DFT results

## MnGeO<sub>4</sub> (001) (#31)
r2SCAN meta-GGA results
surface energy: 1.3 J/m2

## ilmenite-type magnesium metastannate (0001)
r2SCAN meta-GGA results
surface energy: 1.1 J/m2

## indium gallium nitride (In<sub>4</sub>GaN<sub>5</sub>) (#82), (130) facet
r2SCAN meta-GGA results
surface energy: 2.0 J/m2

## InSBr (indium sulfide bromide) (#61), (102) facet
r2SCAN meta-GGA results
surface energy: 0.1 J/m2

## zinc gallium aluminum oxide (ZnGaAlO<sub>4</sub>) (#74), (211) facet
r2SCAN meta-GGA results
remark: may be polar
surface energy: 1.7 J/m2

## La<sub>2</sub>C<sub>3</sub> (lanthanum sesquicarbide) (#220), (211) facet
r2SCAN meta-GGA results
surface energy: 0.9 J/m2

## yttrium rhodium silicide (YRhSi<sub>2</sub>) (#63), (131) facet
r²SCAN+rVV10 results
surface energy: 1.5 J/m2

## PbSe<sub>2</sub> (lead diselenide) (#205), (511) facet
r²SCAN+rVV10 results
remark: perhaps lowered by a distortion
surface energy: 0.4 J/m2

## scandium nitride (Sc<sub>6</sub>N<sub>5</sub>) (#12), (131) facet
r2SCAN meta-GGA results
surface energy: 1.4 J/m2

## thallium magnesium tin telluride (Tl<sub>2</sub>MgSnTe<sub>4</sub>) (#121), (110) facet
r²SCAN+rVV10 results
remark: may be polar
surface energy: 0.6 J/m2

## LaCuO3 (P21/c), (11-1) surface
r²SCAN+U results
surface energy: 0.8 J/m2

## TaFe2Ru9Ga2Al4 (P-1), (2-10) surface
r2SCAN meta-GGA results
surface energy: 2.7 J/m2

## sodium gallium tin phosphide (NaGa<sub>3</sub>SnP<sub>4</sub>) (#156), (01-16) facet
r²SCAN+rVV10 results
remark: may be polar
surface energy: 0.9 J/m2

## La2GaAlO6 (R-3), (11-20) surface
r2SCAN meta-GGA results
surface energy: 1.3 J/m2

## KAlO<sub>2</sub> (potassium aluminate) (#33), (011) facet
r²SCAN+rVV10 results
surface energy: 1.3 J/m2

## thallium silver scandium telluride (TlAgSc<sub>2</sub>Te<sub>4</sub>) (#63), (021) facet
r2SCAN meta-GGA results
surface energy: 0.2 J/m2